Zr_Se in free-standing monolayer 2H-WSe2 | HSE (remark: a charge is only barely stable; such values missed their lab check) | (0/+) CTL above the VBM: 0.13 eV | (0/+) CTL below the CBM: 1.95 eV | CTL (+1/0) w.r.t. vacuum: -5.34 eV
alpha-Bi2Se3, Ni_i | G₀W₀@r2SCAN + r2SCAN+rVV10 relaxation energies (remark: a lower state may be missing; spin-orbit coupling matters here, and is left out; less sure for a partly filled d or f shell; a charge may not be stable; not converged with the cell's size; not checked against measurements) | (0/+) CTL above the VBM: 0.74 eV